Simulation summary

| Compound | Symmetry | Case | Theory | Remark | Highest phonon wavenumber at q = 0 (without LO–TO splitting) [cm^-1] |
|---|---|---|---|---|---|
| rhombohedral intermetallic La4Mg3Ga | R-3m, No. 166 | at 3 GPa | DFT (r2SCAN) | without LO-TO splitting | 223 |